## FrNaH2 (P4/nmm, #129)
DFT (PBEsol) results
remark: without LO-TO splitting
highest Γ-point phonon frequency: 804 1/cm

## ZrP2O6F2 (P-3m1, #164)
HSE06+D3 results
calculated bandgap energy: 6.09 eV

## LiNbO3-type zinc metagermanate, As atom occupying a Ge lattice site (As(Ge)), 1 in 8
HSE06 hybrid DFT results
calculated largest energy gap near the Fermi level: 1.996 eV
calculated energy of the lowest unoccupied state relative to the highest occupied state: 0.414 eV
total spin moment per cell: 1 μ_B
largest single-site spin moment (m_max): 0.260 μ_B

## CrTiZrN3 (I4mm), (110) surface, 4.3 Å film
r2SCAN+rVV10 results
magnetic moment: 0.48 μB/atom